r²SCAN+rVV10 gives the (110) surface of silver indium gallium telluride (Ag$_2$InGaTe$_4$) [I$\bar{4}$, No. 82] a surface energy of 0.6 J/m².

r²SCAN+rVV10 gives the (203) surface of scandium indium sulfide (ScIn$_4$S$_7$) [C2/m, No. 12] a surface energy of 0.5 J/m².

DFT (r2SCAN) gives the (001) surface of KSr$_2$Hg$_2$V$_3$O$_{12}$ [I4$_1$/acd, No. 142] a surface energy of 0.6 J/m².

DFT (r2SCAN) gives the (112) surface of Fe-Ga-Al compound FeGa$_2$Al [P$\bar{4}$2$_1$m, No. 113] (without spin polarization) (remark: may be polar) a surface energy of 1.7 J/m².

DFT (r2SCAN) predicts that the (110) surface of MgTiNi2Bi2 [I-42d] (no spin) has a surface energy of 1.2 J/m².

DFT (r2SCAN) gives the (001) surface of scandium gallium nitride (Sc$_2$GaN$_3$) [Cmc2$_1$, No. 36] a surface energy of 1.1 J/m².

DFT (r2SCAN) gives the (111) surface of β1-Cu$_3$Al a surface energy of 1.8 J/m².

r²SCAN+rVV10 predicts that the (100) surface of Mo-Tc compound Mo$_2$Tc [I4/mmm, No. 139] has a surface energy of 3.3 J/m².

DFT (r2SCAN) predicts that the (11$\bar{2}$1) surface of IrBO$_3$ [P6$_3$/m, No. 176] (remark: may be polar) has a surface energy of 1.3 J/m².

r²SCAN+rVV10 gives the (01-12) surface of AgTe3 [R-3m] a surface energy of 0.3 J/m².

r²SCAN+rVV10 predicts that the (10$\bar{1}$4) surface of Ba$_5$PrCoHf$_5$O$_{18}$ [R3, No. 146] (without spin polarization) has a surface energy of 1.4 J/m².

DFT (r2SCAN) predicts that the (101) surface of Mg$_2$SnGeSb$_4$ [I$\bar{4}$, No. 82] has a surface energy of 0.6 J/m².

DFT (r2SCAN) predicts that the (11$\bar{2}$1) surface of Rh-Ga-Bi compound Rh$_3$GaBi$_2$ [P$\bar{6}$2m, No. 189] has a surface energy of 0.8 J/m².

r²SCAN+rVV10 gives the (10$\bar{1}$1) surface of bismuth cobalt rhodium telluride (Bi$_4$CoRh$_3$Te$_4$) [R3, No. 146] (without spin polarization) a surface energy of 1.0 J/m².

DFT (r2SCAN) predicts that the (111) surface of tin tungsten oxide (Sn$_3$W$_2$O$_9$) [P2$_1$3, No. 198] has a surface energy of 0.3 J/m².

r²SCAN+U gives the (100) surface of GeV2O4 [Fd-3m] a surface energy of 1.1 J/m².

DFT (r2SCAN) gives the (01$\bar{1}$5) surface of strontium platinum silicide (SrPt$_2$Si) [R$\bar{3}$m, No. 166] a surface energy of 1.1 J/m².

DFT (r2SCAN) predicts that the (100) surface of sodium gold sulfide (Na$_3$Au$_5$S$_4$) [Ccc2, No. 37] (remark: perhaps lowered by a distortion) has a surface energy of 0.6 J/m².

r²SCAN+rVV10 predicts that the (1$\bar{1}$1) surface of CsI$_2$Cl$_5$ [P$\bar{1}$, No. 2] has a surface energy of 0.1 J/m².

r²SCAN+rVV10 gives the (20$\bar{1}$) surface of Cs$_2$SiTe$_3$ [C2/m, No. 12] a surface energy of 0.2 J/m².

DFT (r2SCAN) predicts that the (010) surface of lithium protactinium oxide (LiPaO$_3$) [Cmcm, No. 63] has a surface energy of 0.4 J/m².

DFT (r2SCAN) gives the (211) surface of cubic BaTiO$_3$ [Pm$\bar{3}$m, No. 221] (alternative termination) (remark: may be polar) a surface energy of 2.2 J/m².

r²SCAN+rVV10 gives the (010) surface of InSnGeAs [Pmn2$_1$, No. 31] a surface energy of 0.7 J/m².

DFT (r2SCAN) predicts that the (012) surface of Al$_4$Si$_3$O$_{12}$ [Pnma, No. 62] has a surface energy of 1.3 J/m².

r²SCAN+rVV10 gives the (110) surface of Ga$_7$AlSb$_4$As$_4$ [P$\bar{4}$2m, No. 111] a surface energy of 0.8 J/m².

r²SCAN+rVV10 predicts that the (110) surface of cesium indium chloride (Cs$_3$In$_5$Cl$_{12}$) [Im$\bar{3}$m, No. 229] (remark: perhaps lowered by a distortion) has a surface energy of 0.1 J/m².

DFT (r2SCAN) gives the (110) surface of Os3Al2Ge3 [P-4n2] (remark: may be polar) a surface energy of 2.2 J/m².

DFT (r2SCAN) gives the (0001) surface of tin selenide (Sn$_2$Se$_3$) [R$\bar{3}$, No. 148] a surface energy of 0.1 J/m².

r²SCAN+rVV10 predicts that the (110) surface of zinc indium hafnium nitride (ZnIn$_2$HfN$_4$) [Pmn2$_1$, No. 31] has a surface energy of 1.6 J/m².

DFT (r2SCAN) gives the (11$\bar{2}$3) surface of lithium vanadium oxide (LiVO$_3$) [R3c, No. 161] a surface energy of 0.7 J/m².

DFT (r2SCAN) predicts that the (201) surface of GaAlTeO6 [P42nm] has a surface energy of 1.6 J/m².

DFT (r2SCAN) predicts that the (4$\bar{3}$$\bar{1}$1) surface of lanthanum iron iridium antimonide (LaFe$_3$IrSb$_{12}$) [R$\bar{3}$, No. 148] (without spin polarization) has a surface energy of 1.1 J/m².